DFT results

According to DFT-PBE, lead hafnium tin oxide (Pb₂HfSnO₆) [R3m] has an electron effective mass m* of 0.36 m0.
At the rVV10 level, SnPbGe₂Se₄ [Pm] shows an electron effective mass m* of 0.23 m0.
According to DFT-PBE, příbramite (CuSbSe₂) [Pnma] (+3% biaxial strain in the (001) plane, other dimensions held) has an electron effective mass m* of 0.40 m0.
At the PW91 level, a sheet of BiSBr shows an electron effective mass m* of 0.16 m0.
According to DFT-PBE, α-LiSiNO (-1.2% uniaxial strain along [010]) has an electron effective mass m* of 0.49 m0.
According to DFT-PBE, sodium yttrium zirconium oxide (NaYZr₂O₆) [Amm2] has an electron effective mass m* of 0.49 m0.
At the DFT (r2SCAN) level, 14H-SiC (+1.6% uniaxial strain along [1-100]) shows an electron effective mass m* of 0.45 m0. In the lab, unstrained SiC (α, P63mc) shows an electron mass of 0.6 m_e (averaged effective mass).
According to DFT-PBE, GeSnO₃ [Amm2] has an electron effective mass m* of 0.36 m0.
At the DFT (r2SCAN) level, LiI [Fm-3m] shows an electron effective mass m* of 0.56 m0.
According to DFT (LDA), ordered Sn₀.₂₅Ge₀.₇₅Se [Pm] (+1.12% shear strain between [010] and [001]) has an electron effective mass m* of 0.17 m0.
According to GLLB-SC, WMoSe2Te2 [P3m1] has an electron effective mass m* of 0.46 m0.
At the DFT-PBE level, magnesium zinc oxide (MgZn₆O₇) [Cm] (+0.5% biaxial strain in the (001) plane) shows an electron effective mass m* of 0.16 m0.
According to LAK, lithium platinum oxide (Li₈PtO₆) [R3̄] (at 2.5 GPa) has an electron effective mass m* of 3.12 m0.
According to PW91, Mg2CdZnO4 [P4/mmm] (remark: doubtful: the gap is so narrow that the bands may be inverted) has an electron effective mass m* of 0.19 m0.
According to DFT (LDA), α-SeBr (at 8 GPa) (remark: doubtful: the gap is so narrow that the bands may be inverted) has an electron effective mass m* of 0.36 m0.
At the DFT (LDA) level, Al₃As₂Sb [P3m1] shows an electron effective mass m* of 0.32 m0.
According to DFT-PBE, alpha-PbO2-type TiO₂ (remark: doubtful) has an electron effective mass m* of 2.11 m0. In experiments on TiO2 (anatase, I41/amd), the electron mass is 1 m_e (smallest effective mass, slightly oxygen-deficient).
According to PBE+D3(BJ), high tridymite (SiO₂) (+0.8% biaxial strain in the (10-10) plane) has an electron effective mass m* of 0.59 m0. When SiO2 (amorphous) is measured, the electron mass is 0.5 m_e (film, tunnelling effective mass, thermally grown thin oxide, Fowler-Nordheim tunnelling).
According to DFT-PBE, alpha-Si₃N₄ (+0.8% uniaxial strain along [11-20]) has an electron effective mass m* of 0.70 m0. Experimentally, Si3N4 (amorphous) has an electron mass of 0.5 m_e (film, approximate value).
At the r2SCAN+rVV10 level, β-Sn₃N₄ shows an electron effective mass m* of 0.11 m0.
At the DFT-PBEsol level, arsenopyrite FeAsS shows an electron effective mass m* of 2.81 m0.
According to DFT-PBEsol, HfZr₂SiO₈ [Amm2] has an electron effective mass m* of 0.78 m0.
According to DFT (LDA), Mg₄SnSiO₈ [P3m1] (+1.5% uniaxial strain along [0001]) has an electron effective mass m* of 0.41 m0.
According to DFT-PBE, Ba2SrTi3O9 [Amm2] has an electron effective mass m* of 0.82 m0.